Simulation summary

Calculations on sodium peroxide (I41/a) with r2SCAN+rVV10 yield a volumetric mass density of 2.32 g/cm^3 and an energy of cohesion of 3.06 eV per atom. Measurements on Na2O2 (hexagonal, P-62m) find a density of 2.6 g/cm³.
With DFT (r2SCAN), we obtain for SrMg2Sn2 (I4/mmm) a volumetric mass density of 4.41 g/cm^3, an E_hull (compound itself excluded from the hull) of -6 meV per atom, an energy of cohesion of 2.85 eV per atom and a total DOS at the Fermi energy of 0.25 per eV per atom.